compound & space group & functional & crystallographic density Dx [g cm⁻³] & energy relative to competing phases [meV atom⁻¹] & E_coh per atom [eV per atom] & density of states at the Fermi level [per eV per atom] \\
\hline
Ti5Mn4Cu & P4/mmm & r2SCAN & 6.32 & 10 & 4.14 & 0.93 \\